DFT results

crystal & space group & case & functional & result \\
\hline
Nb$_2$Mo$_3$(110) surface & P4/mmm & 4.5 Å thick film & r2SCAN & average nearest-neighbor distance ⟨d$_{NN}$⟩ 2.597 Å; extent of the slab's atomic coordinates along the surface normal 2.164 Å; shortest interatomic distance d$_{min}$ 2.509 Å \\
Sc$_2$Ni$_2$GaSi & C2/m & - & r2SCAN & density 5.827 g/cm3; average nearest-neighbor distance ⟨d$_{NN}$⟩ 2.582 Å; avg. distance from Ga to its 6 NNs 2.501 Å; avg. distance from Si to its 6 NNs 2.479 Å \\